Simulation summary

## Ba3Pd3Zn3GaSi2 (Cm)
r²SCAN results
remark: doubtful
mixing enthalpy with respect to R3m BaPdZnGa and R3m BaPdZnSi: 2.469 meV atom⁻¹